We ran PET-MAD-S 1.6 (machine-learned potential) on Zn4S2SeTe (I-4) and found that its formation energy is -0.8 eV per atom.

We ran DFT (LDA) on cadmium hafnate (Cmcm) (lattice parameters set to CaHfO3 values) and found that its calculated smallest direct gap is 2.370 eV.

We ran SCAN on TiNiP (P63/mmc) and found that its formation energy is -1.0 eV per atom.

When BiLu2AsO8 (C2) is calculated with HSE12, the calculated smallest direct gap is 3.620 eV.

We ran B1WC on KNaTa2O6 (Fm-3m) (-4.5% biaxial strain in the (001) plane, other dimensions held) and found that its calculated smallest direct gap is 3.670 eV.

We ran DFT (r2SCAN) on Lu4Al3N7 (R3m) and found that its calculated band gap is 0.5 eV.

We ran TM on Fr2Ga2Bi2O (C2/m) (remark: doubtful: the gap is so narrow that the bands may be crossed or inverted) and found that its calculated band gap is 0.1 eV.

We ran DFT (r2SCAN) on Cs2FrI3Br6 (C2/m) (remark: without LO-TO splitting) and found that its highest zone-center phonon frequency is 172 cm⁻¹.

We ran optB88-vdW on Li2PtH6 (Fm-3m) (+2.4% biaxial strain in the (001) plane) and found that its energy relative to the unstrained cell is 2.078 meV/atom and its mean in-plane stress, positive in tension is 1.607 GPa.

We ran DFT (LDA) on ordered WTe1.5Se0.5 (Cm) (remark: doubtful: it includes the strain energy of another functional's geometry) and found that its formation energy is -0.2 eV per atom.

We ran hybrid DFT (HSE06) on Al2Ag4Y5Gd (I4/mmm) and found that its net magnetic moment is 0.6 μB per atom.

We ran DFT-PBEsol on ordered Mg0.4Hg0.2Zn0.4Te (R3m) (at 2 GPa) (remark: without LO-TO splitting) and found that its highest zone-center phonon frequency is 297 cm⁻¹.